[HSE06] tetragonal CuLi5 (P4/mmm, tetragonal), with the lattice vectors of Ag5Cu: density of states within about 0.2 eV of the Fermi level = 0.365 states/eV per atom
[LDA] tetragonal ordered K0.5Na1.5Se (P-4m2, tetragonal) (remark: doubtful: it includes the strain energy of another functional's geometry): formation energy = -1.05 eV per atom
[HSE06] rhombohedral TiWS2Se2 (R3m, rhombohedral) (remark: doubtful: it includes the strain energy of another functional's geometry): formation energy = -0.97 eV per atom
[GW (G₀W₀@HSE06)] GaO (Immm), at 2 GPa: calculated band gap = 4.16 eV
[SCAN+rVV10] Zr2VMo2 (R-3m), on the lattice of Ti2VMo2: density of states within about 0.2 eV of the Fermi level = 0.930 states/eV per atom
[rVV10] trigonal ordered Hf0.6Zr0.4S0.2Se1.8 (P3m1, trigonal): volume = 25.6 Å³ per atom
[WC] Au2Zn3 (P-3m1): density of states within about 0.2 eV of the Fermi level = 0.310 states/eV per atom
[r2SCAN] cubic ZnPtHfMg (F-43m, cubic), +1.5% biaxial strain in (001), no Poisson relaxation: lowest optical phonon at the zone centre (negative if imaginary) = 85.22 cm⁻¹
[r2SCAN] tetragonal InAu5Sb (P4/mmm, tetragonal), with the lattice vectors of Pd5InSb: mean distance to the nearest neighbour = 2.707 Å, mean distance from the Au site to its first shell of neighbours = 2.811 Å
[r2SCAN] orthorhombic TiSSe (Pnma, orthorhombic) (remark: without LO-TO splitting): highest zone-center phonon = 384 cm⁻¹
[PBEsol] CoGa (P213): lowest optical phonon at the zone centre (negative if imaginary) = 103.9 cm⁻¹
[HSE06] Ca4Mn4Sn3Ge (I4mm) (remark: not the ground state): density of states within about 0.4 eV of the Fermi level = 0.305 states/eV per atom, spin polarisation near the Fermi level = -37.61 %, largest spin moment on one atom = 4.529 μB